formula	symmetry	case	theory	remark	result	measured
YAlBN3	No. 63	-	rev-vdW-DF2	-	theoretical density 4.230 g/cm^3; avg. NN distance rNN 1.716 Å; lattice parameter a 2.997 Å; unit-cell parameter b 17.74 Å; lattice constant c 4.983 Å; mean distance d_avg of the 3 nearest atoms from the Y site 2.224 Å	-
Zn2SnGeO6	R3	-1.6% biaxial strain in the (0001) plane	GGA-PBEsol	-	lattice parameter a 5.078 Å; lattice constant c 13.79 Å; theoretical density 6.766 g/cm^3; avg. NN distance rNN 1.930 Å; distance from zinc to the closest atom in its first coordination shell 1.962 Å; longest Zn–neighbour distance in the first coordination sphere 1.979 Å	-
ZrN	No. 194	+1.5% (10-10) biaxial strain	GGA-PBE	without LO-TO splitting	highest-frequency Γ mode without LO–TO splitting 587 1/cm	-
Bi4P3Cl3	No. 8	-	LDA	doubtful: it includes the strain energy of another functional's geometry	ΔHf -0.27 eV atom⁻¹	-
Bi3SbTe6	-	isolated sheet, in-plane strain: -1.5%, biaxial	HSE	-	calculated VBM–CBM gap 1.37 eV	-
Ga5AlP3As3	No. 6	(010) plane strained biaxially by +3.6%, remaining dimensions unchanged	PBE0@PBE	-	calculated direct band gap 1.667 eV	-
BaAg2SnSe4	No. 23	uniaxial ε_[001] = +3%, ε⊥ = 0	GGA-PBEsol	doubtful: the gap is so narrow that the bands may be crossed or inverted	calculated VBM–CBM gap 0.02 eV	unstrained BaAg2SnSe4 (orthorhombic, I222): band gap 1.42 eV
CsPbBrCl2	P4/mmm	-2% biaxial strain in the (100) plane	MACE-MPA-0 (machine-learned potential)	-	energy difference ΔE with respect to the unstrained lattice 5.182 meV atom⁻¹; ⟨σ∥⟩ (tension positive) -1.086 GPa	-
ZrI4	No. 13	uniaxially strained by +2.4% along [100]	HSE	-	calculated direct band gap 2.603 eV	-
ZrPt2Se6	No. 164	-	rev-vdW-DF2	-	density of states within about 0.2 eV of the Fermi energy 0.133 states/eV per atom	-
MnOsAl4	No. 123	-	GGA-PBE	-	net magnetic moment μ 0.33 μB/atom	-
BaSrHf2O6	No. 25	uniaxially strained by +3.6% along [001]	GGA-PBE	doubtful	energy difference ΔE with respect to the unstrained lattice 11.51 meV atom⁻¹	-